DFT results

According to harmonic transition-state theory on r²SCAN+rVV10//rev-vdW-DF2, the H-transfer step from adsorbed CH3NCH to the Ru(0001) surface, CH3NCH* → CH3NC* + H* (remark: the same calculation in rev-vdW-DF2 missed its lab check on barriers) has a base-10 logarithm of the forward reaction rate constant in s⁻¹ at 200 °C of 7.4, a base-10 logarithm of the forward reaction rate constant in s⁻¹ at 300 °C of 8.5, a base-10 logarithm of the forward reaction rate constant in s⁻¹ at 400 °C of 9.3 and a log10 of the reverse rate constant in s⁻¹ at 300 °C, per site at unit coverages of 6.6.